Calculated properties

Compound; Space group; Theory; Energy relative to the composition-weighted average of LiCaCl₃ and LiCaBr₃ in their R3c forms [meV/atom]
Li₂Ca₂Br₃Cl₃; P1, no. 1; HSE06; 3.060